First-principles data

[RPBE on rescaled r2SCAN geometries] added oxygen atom in amorphous Ta39Al14N47, in one cell, at the highest saddle of the easiest endless path, with nearby atoms Al 1.90, Al 1.94, Ta 1.99 Å away, without zero-point energy (remark: not checked against measurements; an unconverged hop may be higher; for H in metallic glasses such barriers are mostly above the measured ones; a learned potential made the glass): Ea per atom for permeation from triplet O2(g) = -1.74 eV